[r²SCAN+rVV10] Ni1 Pd1 Te4 in P2/m: free-carrier plasma frequency = 4.69 eV, RMS Fermi velocity = 6.26 ×10⁵ m/s, ρλ = 15.3 ×10⁻¹⁶ Ω m², ħω_p,min = 4.30 eV, maximum Drude plasma frequency = 5.04 eV, figure of merit ρλ along the optimal transport axis = 13.8 ×10⁻¹⁶ Ω m²